Computed values

With DFT (PBEsol), we obtain for the (001) surface of PtCu4 (Immm) (19.5 Å film) an average distance from each atom to its closest neighbor of 2.503 Å, a separation of the film's two opposite outermost atomic planes of 18.09 Å and a shortest nearest-neighbor distance of 2.477 Å.